Calculated properties

- the reaction Ru(cymene)(chd)* → Ru(cymene)* + chd* on Ru(10-15) precovered with 5.9 NH per nm², 1.69 nm² cell, chd: 1,3-cyclohexadiene, cymene: p-cymene: rev-vdW-DF2 (remark: the layer rearranges into a higher form than its reference, and a lower one may exist; the search may have missed a lower arrangement of the layer) Ru-C distance in the transition state (breaking bond) 2.48 Å, magnitude of the transition state's imaginary frequency (rigid slab) 55 cm-1, net Bader charge on the adsorbate in the transition state -0.69 e, zero-point correction to the forward barrier 0.05 eV